Computed values

Within r²SCAN, Al3GaO6 [No. 33] (remark: without LO-TO splitting) is found to have a top optical phonon of 875 cm⁻¹.

Within r2SCAN+rVV10, Bi2LuO4Br [No. 123] (remark: without LO-TO splitting) is found to have a top optical phonon of 559 cm⁻¹.

Within LDA, MgLa2O4 [No. 64] (remark: without LO-TO splitting) is found to have a top optical phonon of 705 cm⁻¹.

Within r2SCAN+rVV10, Ac2O6C4 [No. 12] (remark: without LO-TO splitting) is found to have a top optical phonon of 1828 cm⁻¹.

TlC2O2 [C2/m] was studied in r2SCAN+rVV10 (remark: without LO-TO splitting), where its top optical phonon equals 1793 cm⁻¹.

PaScBa2O6 [No. 87] was studied in r²SCAN (remark: without LO-TO splitting), where its top optical phonon equals 756 cm⁻¹.

MgMoO4 [Cmcm] was studied in r²SCAN (remark: without LO-TO splitting), where its top optical phonon equals 971 cm⁻¹.

Within r2SCAN+rVV10, Ba4PtSe3 [Pm-3m] (remark: without LO-TO splitting) is found to have a top optical phonon of 130 cm⁻¹.